Formula	System	Theory	Remark	Result
Ti(CH3NCH2) on the Si/Ti-terminated C54 TiSi2(131) surface (a < b < c setting)	-	rev-vdW-DF2	-	d_max(C-N) within the adsorbate 1.48 Å
Ti(CH3NCH2) adsorbed on Si-terminated TiSi(210) (axes b < c < a)	-	rev-vdW-DF2	-	d_max(C-N) within the adsorbate 1.46 Å
MoH((CH3)3CN)2Cl adsorbed on Mo(110)	-	rev-vdW-DF2	a ligand is bound by another atom than usual	d_max(C-N) within the adsorbate 1.52 Å; d_Mo–C of the adsorbed species 2.63 Å; d_max(Mo-H) within the adsorbate 2.16 Å; d_Mo–Cl of the adsorbed species 2.65 Å
Co(iPr-dad) adsorbed on Co/Si-terminated CoSi2(110)	iPr-dad: 1,4-diisopropyl-1,4-diazabutadiene	rev-vdW-DF2	-	d_max(C-N) within the adsorbate 1.50 Å
Cu(dmap)2 adsorbed on Al-terminated θ-CuAl2(001)	dmap: 1-dimethylamino-2-propoxide	rev-vdW-DF2	-	d_max(C-N) within the adsorbate 1.50 Å; d_Cu–N of the adsorbed species 2.09 Å
Ni(CH3CH(CH3)NC(CH3)NC(CH3)CH3) adsorbed on Al/Ni-terminated NiAl(110)	-	rev-vdW-DF2	-	d_max(C-N) within the adsorbate 1.54 Å; d_Ni–N of the adsorbed species 1.93 Å
Zr(cyclo[CCHCHCHCH])(N(CH3)2)3 adsorbed on Si-terminated ZrSi2(021) (axes c < a < b)	-	rev-vdW-DF2	some starts fell apart, so it may be short-lived	d_max(C-N) within the adsorbate 1.48 Å; d_max(Zr-C) within the adsorbate 2.72 Å; longest C-C bond length in the adsorbate 1.44 Å
Al(Me-amd)(C2H5)/RhAl(110) (Al/Rh termination)	Me-amd: N,N'-dimethylacetamidinate	rev-vdW-DF2	-	d_max(C-N) within the adsorbate 1.47 Å
Ni(dmap) adsorbed on Si-terminated NiSi2(111)	dmap: 1-dimethylamino-2-propoxide	rev-vdW-DF2	-	d_max(C-N) within the adsorbate 1.49 Å
Al(CH3CH(CH2)CH3)(Me-amd) adsorbed on Al/Sc-terminated Al3Sc(111)	Me-amd: N,N'-dimethylacetamidinate	rev-vdW-DF2	-	d_max(C-N) within the adsorbate 1.47 Å
Co(tmeda)(C2H4)Cl adsorbed on Al/Co-terminated CoAl(110)	tmeda: tetramethylethylenediamine	rev-vdW-DF2	a pose with a barely broken bond is lower; some starts fell apart, so it may be short-lived	d_max(C-N) within the adsorbate 1.49 Å; d_Co–N of the adsorbed species 2.15 Å; d_Co–Cl of the adsorbed species 2.54 Å
SiH2OCH(CH2N(CH3)2)(CH3) adsorbed on Ni/Si-terminated NiSi(010) (axes b < a < c)	-	rev-vdW-DF2	-	d_max(C-N) within the adsorbate 1.49 Å; d_C–O of the adsorbed species 1.46 Å; d_O–Si of the adsorbed species 1.86 Å; d_max(Si-H) within the adsorbate 1.73 Å